DFT results

Calculations on the reaction O-SiHCl2* + O3 → O-SiCl2(OOOH)* (oxidant's insertion; following O-H* + SiHCl3 → O-SiHCl2* + HCl; the grafted Si is bonded to one O of the surface) on alpha-cristobalite SiO2 (101) surface, single silanol coverage 4.9 /nm² (in-plane supercell area 1.63 nm²) with r2SCAN+rVV10 yield a length of the newly formed Si-O bond in the product of 1.67 Å and a length of the newly formed H-O bond in the product of 0.98 Å.